First-principles data

| Compound | Case | Method | Remark | Average initial-state shift of the tungsten 4f binding energy with respect to its mean value inside the electrode [eV] | Minimum initial-state contribution to the W 4f binding-energy shift, measured from the mean line inside the electrode [eV] | Highest W 4f binding energy shift without final-state screening, with zero at the mean line in the electrode interior [eV] |
|---|---|---|---|---|---|---|
| monoclinic HfO2(010) between W(110) electrodes | model's 10 W atoms bonded to ten W and one O in the electrode in a stack | PBEsol on r2SCAN geometries | atoms' shifts narrowly missed their lab check; one small model of the interface | 0.11 | -0.14 | 0.31 |